- Co3Ni3Cu [P2/m]: r2SCAN density 9.20 g/cm³, energy relative to competing phases 20 meV per atom, cohesive energy E$_{c}$ 4.58 eV/atom, DOS at E$_{F}$ 0.59 per eV per atom
- triclinic CoF$_{5}$Mo [P$\bar{1}$, triclinic]: r²SCAN+U density 4.19 g/cm³
- BaMn4N3 [P4/mmm]: r2SCAN density 6.22 g/cm³, energy relative to competing phases 227 meV per atom, cohesive energy E$_{c}$ 4.05 eV/atom, DOS at E$_{F}$ 0.26 per eV per atom
- monoclinic NbNi$_{3}$O$_{6}$ [P2/c, monoclinic]: r²SCAN+U density 5.73 g/cm³
- YTaN [P4/nmm]: r2SCAN density 9.92 g/cm³, energy relative to competing phases 23 meV per atom, cohesive energy E$_{c}$ 6.91 eV/atom, DOS at E$_{F}$ 0.47 per eV per atom
- orthorhombic CoO$_{4}$Sr$_{2}$Zn [Pmc2$_{1}$, orthorhombic]: r²SCAN+U density 5.12 g/cm³, energy relative to competing phases 111 meV per atom
- Pb2RhOsO6 [C2/m]: r2SCAN density 10.65 g/cm³, energy relative to competing phases 119 meV per atom, cohesive energy E$_{c}$ 4.69 eV/atom
- triclinic BaCoInO$_{4}$ [P1, triclinic]: r²SCAN+U density 6.65 g/cm³, energy relative to competing phases 54 meV per atom
- tetragonal Ru$_{3}$S [P4/nmm, tetragonal]: r²SCAN+rVV10 density 8.76 g/cm³, cohesive energy E$_{c}$ 5.85 eV/atom, DOS at E$_{F}$ 0.565 per eV per atom
- orthorhombic F$_{4}$Rh$_{3}$ [Cmmm, orthorhombic]: r2SCAN density 6.86 g/cm³, energy relative to competing phases 322 meV per atom, cohesive energy E$_{c}$ 3.89 eV/atom, DOS at E$_{F}$ 0.54 per eV per atom
- orthorhombic GeSc$_{2}$Y [Pnma, orthorhombic]: r2SCAN density 4.39 g/cm³, energy relative to competing phases 27 meV per atom, cohesive energy E$_{c}$ 4.63 eV/atom, DOS at E$_{F}$ 0.65 per eV per atom
- orthorhombic Pd$_{2}$S [Pbam, orthorhombic]: r²SCAN+rVV10 density 8.28 g/cm³, energy relative to competing phases 49 meV per atom, cohesive energy E$_{c}$ 4.28 eV/atom, DOS at E$_{F}$ 0.22 per eV per atom
- triclinic F$_{6}$HgI$_{2}$Si [P$\bar{1}$, triclinic]: r2SCAN density 5.39 g/cm³, energy relative to competing phases -12 meV per atom, cohesive energy E$_{c}$ 3.49 eV/atom
- MoSi2-type Al$_{2}$Fe: r2SCAN density 4.81 g/cm³, energy relative to competing phases -21 meV per atom, cohesive energy E$_{c}$ 4.21 eV/atom, DOS at E$_{F}$ 0.01 per eV per atom
- monoclinic BiO$_{5}$Y$_{2}$ [P2$_{1}$, monoclinic]: r²SCAN+rVV10 density 6.71 g/cm³, energy relative to competing phases 54 meV per atom, cohesive energy E$_{c}$ 6.06 eV/atom
- monoclinic CoSiTi$_{2}$VZn [P2$_{1}$/m, monoclinic]: r2SCAN density 6.01 g/cm³, energy relative to competing phases 181 meV per atom, cohesive energy E$_{c}$ 4.50 eV/atom, DOS at E$_{F}$ 0.68 per eV per atom
- Ru7C [R-3m]: r2SCAN density 11.77 g/cm³, energy relative to competing phases 90 meV per atom, cohesive energy E$_{c}$ 6.37 eV/atom, DOS at E$_{F}$ 0.69 per eV per atom
- NaAlTe2 [I-42d]: r²SCAN+rVV10 density 3.84 g/cm³, cohesive energy E$_{c}$ 3.27 eV/atom
- monoclinic AlN$_{5}$Sr$_{3}$W [C2/m, monoclinic]: r2SCAN density 5.47 g/cm³, energy relative to competing phases 44 meV per atom, cohesive energy E$_{c}$ 5.32 eV/atom
- rhombohedral NbPdS$_{3}$ [R$\bar{3}$, rhombohedral]: r²SCAN+rVV10 density 4.76 g/cm³, energy relative to competing phases 69 meV per atom, cohesive energy E$_{c}$ 4.95 eV/atom, DOS at E$_{F}$ 0.31 per eV per atom
- Ti3Mn2H2 [I4/mmm]: r2SCAN density 5.35 g/cm³, energy relative to competing phases 28 meV per atom, cohesive energy E$_{c}$ 3.87 eV/atom, DOS at E$_{F}$ 0.61 per eV per atom
- cubic BaNaO$_{6}$ReTa [F$\bar{4}$3m, cubic]: r2SCAN density 8.11 g/cm³, cohesive energy E$_{c}$ 6.15 eV/atom, DOS at E$_{F}$ 0.063 per eV per atom
- orthorhombic Ca$_{3}$Cu$_{4}$Ti$_{3}$ [Imma, orthorhombic]: r2SCAN density 4.08 g/cm³, energy relative to competing phases 20 meV per atom, cohesive energy E$_{c}$ 3.68 eV/atom, DOS at E$_{F}$ 0.55 per eV per atom
- monoclinic Ir$_{4}$OS$_{7}$ [P2/m, monoclinic]: r²SCAN+rVV10 density 8.78 g/cm³, cohesive energy E$_{c}$ 5.07 eV/atom, DOS at E$_{F}$ 0.309 per eV per atom